DFT results

crystal  symmetry  method  result
LaSbTe  No. 62  r²SCAN+D4  density 6.84 g/cm³; energy above the convex hull of competing phases -95 meV atom⁻¹; electronic density of states at the Fermi level N(EF) 0.05 per eV per atom
IrGa₃  No. 136  r2SCAN  density 9.49 g/cm³; energy above the convex hull of competing phases 31 meV atom⁻¹; E_coh per atom 4.29 eV per atom